Relaxed structures from a DFT study of bis(ethylcyclopentadienyl)ruthenium adsorbed on a full inhibitor layer of (dimethylamino)trimethylsilane (bound by SiMe3(NMe2) → SiMe3(NMe2)*; 0.9 per nm²) on amorphous Al2O3 with 7.2 F per nm²

They can include metastable forms and reference structures, such as a clean host or a free molecule. Learned potentials proposed many of the starting structures, and made any amorphous part.

A slab (Al36C19F8H39NO53RuSi), relaxed in r2SCAN+rVV10 with the first 52 atoms held:
158
Lattice="10.3634 0 0 -0.0736 10.699 0 0 0 30" pbc="T T F"
H 0.559 4.656 6
H 9.607 0.713 6.199
H 5.632 10.403 6.731
O 0.467 5.129 6.829
O 9.748 10.666 6.761
H 9.216 6.821 7.071
O 5.081 10.394 7.52
H 5.85 3.325 7.611
H 1.074 0.032 7.696
O 8.667 6.339 7.703
O 9.895 2.857 7.856
O 7.309 9.059 7.923
O 7.394 1.112 8.008
O 5.21 2.731 8.013
O 2.407 3.369 8.13
Al 9.449 4.684 8.081
Al 1.776 5.05 8.104
O 2.843 6.349 8.106
Al 8.641 10.293 8.097
O 1.708 0.529 8.281
Al 1.059 2.227 8.485
Al 5.694 1.061 8.626
O 7.882 4.029 8.639
O 9.609 8.793 8.656
Al 8.473 2.212 8.85
Al 5.698 9.097 8.78
Al 8.071 7.672 8.858
O 3.776 9.044 9.201
Al 3.864 3.176 9.336
O 0.419 4.942 9.326
O 9.387 0.712 9.424
Al 3.141 7.388 9.432
O 4.031 1.361 9.509
O 6.329 7.542 9.528
Al 2.936 10.63 9.5
O 5.972 10.427 9.972
Al 6.879 4.149 10.114
O 0.801 2.328 10.245
O 5.134 4.168 10.174
Al 10.305 8.272 10.16
O 1.593 7.613 10.329
O 9.011 7.104 10.36
O 7.605 2.534 10.503
O 2.728 4.054 10.619
Al 0.226 0.58 10.739
O 4.096 6.629 10.674
Al 0.954 4.024 10.781
O 1.936 10.629 10.955
O 7.274 5.504 11.122
Al 5.875 6.843 11.183
O 9.971 9.604 11.252
Al 4.009 4.947 11.604
Al 8.883 5.928 11.683
Al 5.896 10.099 11.689
O 10.062 4.583 11.879
Al 1.995 7.24 12.038
Al 8.128 1.864 12.052
O 9.803 1.266 12.237
O 6.338 8.372 12.219
O 7.007 0.584 12.477
O 2.479 5.622 12.528
O 5.221 5.704 12.651
O 0.329 7.457 12.659
Al 2.603 10.442 12.687
O 4.462 10.574 12.661
Al 10.09 9.145 12.907
O 2.779 8.54 12.959
O 8.034 3.248 13.137
O 2.297 1.446 13.339
O 5.237 2.513 13.369
O 8.632 5.947 13.458
O 0.906 10.196 13.599
Al 9.498 4.322 13.724
Al 0.443 1.215 13.759
Al 5.746 0.714 13.938
F 0.356 3.007 13.953
Al 7.063 8.439 13.954
O 8.85 8.546 13.968
Al 3.615 2.338 14.08
Al 6.664 3.192 14.276
Al 2.244 5.215 14.267
Al 9.933 6.944 14.316
Al 5.155 5.951 14.382
O 0.534 5.429 14.476
O 3.183 3.867 14.635
O 6.613 9.978 14.644
Al 2.761 8.132 14.693
O 3.468 6.516 14.822
O 6.483 7.051 14.88
F 4.273 1.022 15.071
O 9.513 1.152 15.09
O 6.84 1.674 15.13
O 6.126 4.646 15.101
F 1.071 7.87 15.141
O 8.667 4.106 15.428
Al 7.913 0.343 15.564
F 3.488 9.283 15.599
Al 7.573 5.626 15.673
F 9.009 6.736 15.842
Al 9.457 2.66 16.153
F 0.619 3.042 16.696
H 4.095 6.086 16.949
F 8.072 10.072 16.891
H 2.419 1.349 16.962
H 5.018 3.203 16.982
H 0.071 9.292 16.995
F 8.47 2.035 17.361
H 6.473 7.779 17.35
H 4.29 10.246 17.479
N 7.278 5.814 17.651
H 8.196 7.746 17.743
H 6.488 2.709 17.831
H 9.4 5.579 17.822
C 2.789 1.065 17.934
C 5.562 3.275 17.924
H 1.93 7.513 17.861
C 4.31 6.059 18.017
C 7.233 7.289 17.957
C 0.33 9.08 18.02
C 3.815 0.115 18.215
C 8.496 5.261 18.34
H 8.451 4.172 18.363
Si 5.794 5.032 18.445
H 4.364 7.088 18.377
H 3.447 5.58 18.491
C 1.312 8.148 18.48
H 4.949 2.782 18.686
H 7.01 7.446 19.015
Ru 1.875 10.149 19.123
H 9.325 10.445 19.132
C 2.322 1.594 19.176
C 10.103 9.698 19.163
H 6.669 10.658 19.201
H 1.543 2.333 19.289
H 8.54 5.638 19.363
C 3.991 0.039 19.633
C 1.341 8.187 19.914
H 4.996 8.928 19.89
H 1.423 5.424 19.964
C 3.066 0.963 20.224
C 6.348 10.57 20.242
C 6.056 5.096 20.293
C 0.359 9.146 20.326
C 4.961 9.929 20.334
H 3.158 7.2 20.426
H 6.839 4.414 20.629
H 6.414 0.875 20.674
H 6.27 6.09 20.689
H 5.121 4.759 20.751
C 2.139 7.295 20.81
H 7.095 9.978 20.776
C 1.509 5.905 20.941
H 2.952 1.142 21.284
H 0.504 5.975 21.363
H 0.133 9.405 21.351
H 4.674 9.793 21.381
H 2.103 5.256 21.588
H 2.223 7.761 21.796

A slab (Al36C19F8H39NO53RuSi), relaxed in r2SCAN+rVV10 with the first 52 atoms held:
158
Lattice="10.3634 0 0 -0.0736 10.699 0 0 0 30" pbc="T T F"
H 0.559 4.656 6
H 9.607 0.713 6.199
H 5.632 10.403 6.731
O 0.467 5.129 6.829
O 9.748 10.666 6.761
H 9.216 6.821 7.071
O 5.081 10.394 7.52
H 5.85 3.325 7.611
H 1.074 0.032 7.696
O 8.667 6.339 7.703
O 9.895 2.857 7.856
O 7.309 9.059 7.923
O 7.394 1.112 8.008
O 5.21 2.731 8.013
O 2.407 3.369 8.13
Al 9.449 4.684 8.081
Al 1.776 5.05 8.104
O 2.843 6.349 8.106
Al 8.641 10.293 8.097
O 1.708 0.529 8.281
Al 1.059 2.227 8.485
Al 5.694 1.061 8.626
O 7.882 4.029 8.639
O 9.609 8.793 8.656
Al 8.473 2.212 8.85
Al 5.698 9.097 8.78
Al 8.071 7.672 8.858
O 3.776 9.044 9.201
Al 3.864 3.176 9.336
O 0.419 4.942 9.326
O 9.387 0.712 9.424
Al 3.141 7.388 9.432
O 4.031 1.361 9.509
O 6.329 7.542 9.528
Al 2.936 10.63 9.5
O 5.972 10.427 9.972
Al 6.879 4.149 10.114
O 0.801 2.328 10.245
O 5.134 4.168 10.174
Al 10.305 8.272 10.16
O 1.593 7.613 10.329
O 9.011 7.104 10.36
O 7.605 2.534 10.503
O 2.728 4.054 10.619
Al 0.226 0.58 10.739
O 4.096 6.629 10.674
Al 0.954 4.024 10.781
O 1.936 10.629 10.955
O 7.274 5.504 11.122
Al 5.875 6.843 11.183
O 9.971 9.604 11.252
Al 4.009 4.947 11.604
Al 8.884 5.929 11.682
Al 5.898 10.099 11.69
O 10.06 4.582 11.877
Al 1.992 7.24 12.036
Al 8.128 1.862 12.052
O 9.803 1.266 12.235
O 6.339 8.37 12.22
O 7.008 0.583 12.48
O 2.475 5.622 12.522
O 5.22 5.699 12.656
O 0.324 7.456 12.655
Al 2.603 10.442 12.686
O 4.464 10.572 12.665
Al 10.088 9.144 12.907
O 2.777 8.543 12.951
O 8.034 3.246 13.139
O 2.299 1.447 13.34
O 5.238 2.506 13.371
O 8.632 5.946 13.456
O 0.905 10.197 13.596
Al 9.499 4.322 13.723
Al 0.445 1.215 13.756
Al 5.743 0.71 13.942
F 0.358 3.007 13.945
Al 7.06 8.432 13.958
O 8.848 8.545 13.97
Al 3.615 2.339 14.082
Al 6.663 3.187 14.274
Al 2.245 5.222 14.262
Al 9.932 6.943 14.313
Al 5.15 5.942 14.392
O 0.535 5.43 14.475
O 3.193 3.877 14.623
O 6.614 9.975 14.646
Al 2.762 8.134 14.684
O 3.466 6.522 14.815
O 6.484 7.041 14.885
F 4.27 1.028 15.081
O 9.513 1.15 15.084
O 6.836 1.674 15.139
O 6.127 4.633 15.113
F 1.071 7.874 15.127
O 8.679 4.105 15.429
Al 7.915 0.343 15.56
F 3.495 9.286 15.584
Al 7.576 5.615 15.678
F 9.009 6.732 15.84
Al 9.479 2.66 16.149
F 0.658 3.024 16.658
H 4.006 5.022 16.821
H 0.064 9.33 16.937
F 8.07 10.086 16.898
H 2.448 1.483 17.158
H 5.988 2.77 17.299
F 8.51 2.052 17.373
H 6.322 7.709 17.428
H 4.289 10.29 17.415
H 4.232 6.657 17.505
H 8.076 7.793 17.602
C 4.256 5.586 17.72
N 7.28 5.804 17.659
H 1.92 7.481 17.667
H 9.409 5.717 17.86
C 7.18 7.281 17.943
C 0.342 9.056 17.942
C 2.833 1.076 18.08
C 3.843 0.08 18.224
C 5.927 3.131 18.326
H 8.555 4.224 18.328
C 8.523 5.312 18.348
C 1.322 8.091 18.329
H 3.458 5.383 18.44
Si 5.836 4.968 18.475
H 4.995 2.74 18.749
H 6.754 2.686 18.879
H 7.085 7.447 19.017
C 10.129 9.598 19.129
Ru 1.911 10.04 19.106
H 9.352 10.346 19.154
H 6.732 10.483 19.209
C 2.407 1.464 19.387
H 8.527 5.652 19.386
H 1.653 2.204 19.609
H 5.018 8.697 19.593
C 3.975 10.536 19.619
H 1.38 5.27 19.677
C 1.365 8.034 19.761
H 3.176 6.993 20.143
C 0.392 8.969 20.247
C 5 9.613 20.194
C 6.399 10.231 20.218
C 3.16 0.702 20.336
C 5.869 5.436 20.285
H 5.686 6.495 20.475
C 2.176 7.084 20.579
C 1.525 5.701 20.671
H 7.13 9.543 20.651
H 6.48 0.448 20.814
H 5.055 4.879 20.759
H 6.79 5.147 20.794
H 0.544 5.768 21.147
H 4.697 9.316 21.203
H 2.136 5.009 21.255
H 0.174 9.156 21.288
H 3.08 0.767 21.411
H 2.315 7.497 21.583

A slab (Al36C5F8H21NO53Si), relaxed in r2SCAN+rVV10 with the first 52 atoms held:
125
Lattice="10.3634 0 0 -0.0736 10.699 0 0 0 27.5" pbc="T T F"
H 0.559 4.656 6
H 9.607 0.713 6.199
H 5.632 10.403 6.731
O 0.467 5.129 6.829
O 9.748 10.666 6.761
H 9.216 6.821 7.071
O 5.081 10.394 7.52
H 5.85 3.325 7.611
H 1.074 0.032 7.696
O 8.667 6.339 7.703
O 9.895 2.857 7.856
O 7.309 9.059 7.923
O 7.394 1.112 8.008
O 5.21 2.731 8.013
O 2.407 3.369 8.13
Al 9.449 4.684 8.081
Al 1.776 5.05 8.104
O 2.843 6.349 8.106
Al 8.641 10.293 8.097
O 1.708 0.529 8.281
Al 1.059 2.227 8.485
Al 5.694 1.061 8.626
O 7.882 4.029 8.639
O 9.609 8.793 8.656
Al 8.473 2.212 8.85
Al 5.698 9.097 8.78
Al 8.071 7.672 8.858
O 3.776 9.044 9.201
Al 3.864 3.176 9.336
O 0.419 4.942 9.326
O 9.387 0.712 9.424
Al 3.141 7.388 9.432
O 4.031 1.361 9.509
O 6.329 7.542 9.528
Al 2.936 10.63 9.5
O 5.972 10.427 9.972
Al 6.879 4.149 10.114
O 0.801 2.328 10.245
O 5.134 4.168 10.174
Al 10.305 8.272 10.16
O 1.593 7.613 10.329
O 9.011 7.104 10.36
O 7.605 2.534 10.503
O 2.728 4.054 10.619
Al 0.226 0.58 10.739
O 4.096 6.629 10.674
Al 0.954 4.024 10.781
O 1.936 10.629 10.955
O 7.274 5.504 11.122
Al 5.875 6.843 11.183
O 9.971 9.604 11.252
Al 4.009 4.947 11.604
Al 8.882 5.93 11.686
Al 5.895 10.098 11.688
O 10.064 4.587 11.88
Al 2 7.245 12.043
Al 8.128 1.858 12.05
O 9.804 1.269 12.232
O 6.337 8.372 12.219
O 7.009 0.577 12.478
O 2.482 5.624 12.53
O 5.221 5.706 12.647
O 0.331 7.457 12.661
Al 2.601 10.441 12.687
O 4.461 10.569 12.663
Al 10.087 9.145 12.906
O 2.78 8.541 12.981
O 8.035 3.246 13.131
O 2.296 1.447 13.332
O 5.232 2.504 13.363
O 8.629 5.942 13.466
O 0.905 10.197 13.594
Al 9.503 4.318 13.721
Al 0.444 1.216 13.754
Al 5.746 0.706 13.943
F 0.366 3.011 13.954
Al 7.061 8.445 13.956
O 8.845 8.538 13.958
Al 3.613 2.332 14.078
Al 6.659 3.184 14.261
Al 2.246 5.216 14.267
Al 9.935 6.947 14.318
Al 5.147 5.954 14.376
O 0.536 5.43 14.48
O 3.186 3.866 14.63
Al 2.751 8.135 14.718
O 6.611 9.978 14.659
O 3.466 6.516 14.831
O 6.477 7.052 14.875
F 4.264 1.015 15.072
O 9.512 1.158 15.07
O 6.838 1.669 15.12
O 6.127 4.645 15.076
F 1.056 7.871 15.154
O 8.666 4.103 15.42
Al 7.924 0.344 15.585
Al 7.573 5.627 15.631
F 3.435 9.259 15.694
F 9.008 6.73 15.843
Al 9.432 2.648 16.14
F 0.566 3.015 16.756
F 8.188 9.996 16.834
H 4.715 3.414 16.86
H 4.234 6.583 17.043
F 8.378 1.975 17.279
H 6.524 7.79 17.367
H 6.242 2.789 17.503
N 7.248 5.791 17.617
C 5.352 3.373 17.744
H 8.239 7.682 17.744
H 9.35 5.438 17.789
C 7.263 7.257 17.959
C 4.324 6.259 18.079
H 8.326 4.074 18.291
C 8.427 5.16 18.297
H 3.389 5.749 18.332
Si 5.721 5.071 18.383
H 4.807 2.831 18.522
H 4.399 7.153 18.699
H 7.049 7.397 19.021
H 8.484 5.5 19.332
C 6.03 4.972 20.223
H 6.724 4.172 20.486
H 5.072 4.736 20.696
H 6.388 5.9 20.671

A slab (Al36C5F8H21NO53Si), relaxed in r2SCAN+rVV10 with the first 52 atoms held:
125
Lattice="10.3634 0 0 -0.0736 10.699 0 0 0 27.5" pbc="T T F"
H 0.559 4.656 6
H 9.607 0.713 6.199
H 5.632 10.403 6.731
O 0.467 5.129 6.829
O 9.748 10.666 6.761
H 9.216 6.821 7.071
O 5.081 10.394 7.52
H 5.85 3.325 7.611
H 1.074 0.032 7.696
O 8.667 6.339 7.703
O 9.895 2.857 7.856
O 7.309 9.059 7.923
O 7.394 1.112 8.008
O 5.21 2.731 8.013
O 2.407 3.369 8.13
Al 9.449 4.684 8.081
Al 1.776 5.05 8.104
O 2.843 6.349 8.106
Al 8.641 10.293 8.097
O 1.708 0.529 8.281
Al 1.059 2.227 8.485
Al 5.694 1.061 8.626
O 7.882 4.029 8.639
O 9.609 8.793 8.656
Al 8.473 2.212 8.85
Al 5.698 9.097 8.78
Al 8.071 7.672 8.858
O 3.776 9.044 9.201
Al 3.864 3.176 9.336
O 0.419 4.942 9.326
O 9.387 0.712 9.424
Al 3.141 7.388 9.432
O 4.031 1.361 9.509
O 6.329 7.542 9.528
Al 2.936 10.63 9.5
O 5.972 10.427 9.972
Al 6.879 4.149 10.114
O 0.801 2.328 10.245
O 5.134 4.168 10.174
Al 10.305 8.272 10.16
O 1.593 7.613 10.329
O 9.011 7.104 10.36
O 7.605 2.534 10.503
O 2.728 4.054 10.619
Al 0.226 0.58 10.739
O 4.096 6.629 10.674
Al 0.954 4.024 10.781
O 1.936 10.629 10.955
O 7.274 5.504 11.122
Al 5.875 6.843 11.183
O 9.971 9.604 11.252
Al 4.009 4.947 11.604
Al 8.882 5.93 11.687
Al 5.894 10.097 11.688
O 10.064 4.587 11.881
Al 1.999 7.244 12.043
Al 8.127 1.858 12.051
O 9.803 1.269 12.232
O 6.335 8.373 12.221
O 7.006 0.578 12.477
O 2.483 5.623 12.531
O 5.221 5.708 12.647
O 0.33 7.455 12.66
Al 2.6 10.441 12.686
O 4.46 10.568 12.663
Al 10.086 9.143 12.906
O 2.779 8.54 12.981
O 8.034 3.247 13.13
O 2.292 1.446 13.33
O 5.225 2.509 13.357
O 8.628 5.94 13.468
O 0.904 10.195 13.594
Al 9.502 4.317 13.722
Al 0.442 1.214 13.753
Al 5.744 0.706 13.941
F 0.364 3.009 13.961
Al 7.06 8.451 13.96
O 8.845 8.536 13.957
Al 3.608 2.332 14.076
Al 6.652 3.186 14.253
Al 2.246 5.216 14.268
Al 9.935 6.946 14.318
Al 5.149 5.959 14.375
O 0.536 5.43 14.48
O 3.178 3.862 14.638
Al 2.75 8.135 14.717
O 6.609 9.982 14.663
O 3.466 6.516 14.832
O 6.478 7.056 14.877
F 4.261 1.016 15.069
O 9.51 1.157 15.067
O 6.831 1.673 15.114
O 6.127 4.648 15.072
F 1.055 7.871 15.154
O 8.666 4.103 15.421
Al 7.918 0.354 15.6
Al 7.574 5.628 15.628
F 3.434 9.258 15.694
F 9.009 6.728 15.844
Al 9.425 2.643 16.136
F 0.545 3.009 16.786
H 4.697 3.435 16.847
F 8.189 9.98 16.826
H 4.258 6.625 17.042
F 8.356 1.939 17.249
H 6.554 7.796 17.37
H 6.213 2.793 17.496
N 7.25 5.786 17.616
C 5.329 3.387 17.734
H 9.348 5.407 17.786
H 8.264 7.663 17.76
C 7.281 7.25 17.966
C 4.333 6.286 18.074
H 8.308 4.054 18.284
C 8.422 5.138 18.294
H 3.389 5.786 18.313
Si 5.715 5.08 18.377
H 4.774 2.851 18.509
H 4.414 7.172 18.706
H 7.059 7.388 19.027
H 8.482 5.474 19.33
C 6.02 4.971 20.218
H 6.7 4.159 20.479
H 5.058 4.75 20.689
H 6.393 5.892 20.668

A slab (Al36C19F8H39NO53RuSi), relaxed in r2SCAN+rVV10 with the first 52 atoms held:
158
Lattice="10.3634 0 0 -0.0736 10.699 0 0 0 30" pbc="T T F"
H 0.559 4.656 6
H 9.607 0.713 6.199
H 5.632 10.403 6.731
O 0.467 5.129 6.829
O 9.748 10.666 6.761
H 9.216 6.821 7.071
O 5.081 10.394 7.52
H 5.85 3.325 7.611
H 1.074 0.032 7.696
O 8.667 6.339 7.703
O 9.895 2.857 7.856
O 7.309 9.059 7.923
O 7.394 1.112 8.008
O 5.21 2.731 8.013
O 2.407 3.369 8.13
Al 9.449 4.684 8.081
Al 1.776 5.05 8.104
O 2.843 6.349 8.106
Al 8.641 10.293 8.097
O 1.708 0.529 8.281
Al 1.059 2.227 8.485
Al 5.694 1.061 8.626
O 7.882 4.029 8.639
O 9.609 8.793 8.656
Al 8.473 2.212 8.85
Al 5.698 9.097 8.78
Al 8.071 7.672 8.858
O 3.776 9.044 9.201
Al 3.864 3.176 9.336
O 0.419 4.942 9.326
O 9.387 0.712 9.424
Al 3.141 7.388 9.432
O 4.031 1.361 9.509
O 6.329 7.542 9.528
Al 2.936 10.63 9.5
O 5.972 10.427 9.972
Al 6.879 4.149 10.114
O 0.801 2.328 10.245
O 5.134 4.168 10.174
Al 10.305 8.272 10.16
O 1.593 7.613 10.329
O 9.011 7.104 10.36
O 7.605 2.534 10.503
O 2.728 4.054 10.619
Al 0.226 0.58 10.739
O 4.096 6.629 10.674
Al 0.954 4.024 10.781
O 1.936 10.629 10.955
O 7.274 5.504 11.122
Al 5.875 6.843 11.183
O 9.971 9.604 11.252
Al 4.009 4.947 11.604
Al 8.882 5.931 11.689
Al 5.891 10.096 11.688
O 10.064 4.584 11.883
Al 1.996 7.245 12.044
Al 8.124 1.856 12.051
O 9.802 1.274 12.228
O 6.333 8.374 12.225
O 7.001 0.579 12.477
O 2.477 5.622 12.525
O 5.219 5.705 12.65
O 0.325 7.452 12.659
Al 2.597 10.44 12.686
O 4.456 10.568 12.664
Al 10.081 9.141 12.907
O 2.775 8.542 12.982
O 8.028 3.25 13.127
O 2.286 1.448 13.328
O 5.207 2.517 13.344
O 8.624 5.935 13.469
O 0.902 10.193 13.591
Al 0.439 1.211 13.747
Al 9.499 4.317 13.721
Al 5.738 0.707 13.938
F 0.359 3.008 13.98
Al 7.056 8.459 13.97
O 8.839 8.531 13.955
Al 3.597 2.339 14.078
Al 6.635 3.192 14.235
Al 2.24 5.22 14.263
Al 9.927 6.946 14.32
Al 5.143 5.964 14.38
O 0.531 5.43 14.48
O 3.16 3.862 14.651
Al 2.745 8.137 14.721
O 6.6 9.991 14.675
O 3.459 6.521 14.817
O 6.477 7.054 14.876
F 4.255 1.023 15.069
O 9.508 1.15 15.052
O 6.814 1.684 15.101
O 6.115 4.644 15.078
F 1.049 7.873 15.153
O 8.663 4.097 15.426
Al 7.909 0.38 15.628
Al 7.57 5.62 15.629
F 3.436 9.257 15.699
F 9.002 6.724 15.846
Al 9.42 2.631 16.117
F 0.503 2.984 16.846
F 8.203 9.936 16.793
H 5.383 3.048 16.927
H 3.748 5.415 17.032
F 8.334 1.836 17.176
H 6.562 7.767 17.277
H 4.426 6.982 17.501
N 7.252 5.763 17.612
H 9.361 5.446 17.799
C 4.246 5.959 17.835
H 8.238 7.65 17.789
C 7.244 7.237 17.937
C 5.554 3.222 17.988
H 6.384 2.592 18.305
H 8.356 4.069 18.302
C 8.439 5.156 18.302
Si 5.75 5.019 18.397
H 4.657 2.882 18.517
H 5.138 10.402 18.613
H 3.54 6.014 18.667
H 6.947 7.408 18.973
H 8.713 9.937 19.004
H 8.482 5.498 19.338
H 0.221 1.581 19.434
H 8.127 1.941 19.592
C 5.011 10.227 19.671
H 4.802 8.003 19.795
H 10.242 3.228 19.956
C 8.6 9.91 20.079
C 10.163 2.178 20.245
C 5.978 5.177 20.247
C 4.847 8.955 20.3
C 8.707 1.786 20.505
H 5.138 1.587 20.554
H 6.743 4.493 20.621
H 6.213 6.184 20.6
H 8.57 7.721 20.559
C 5.039 0.521 20.696
H 5.033 4.884 20.714
C 8.575 0.359 20.93
C 8.501 8.743 20.897
H 0.412 2.021 21.135
Ru 6.656 9.913 21.078
H 8.273 2.429 21.278
C 4.7 9.166 21.705
C 4.773 10.573 21.96
C 8.339 9.157 22.254
C 8.347 10.585 22.274
H 4.548 8.395 22.444
H 8.329 0.513 23.149
H 8.248 8.507 23.11
H 5.175 1.536 23.226
C 4.671 0.566 23.275
H 3.605 0.782 23.419
H 6.172 10.236 24.34
C 5.115 10.473 24.47
H 4.575 9.532 24.586
H 5.068 0.34 25.395
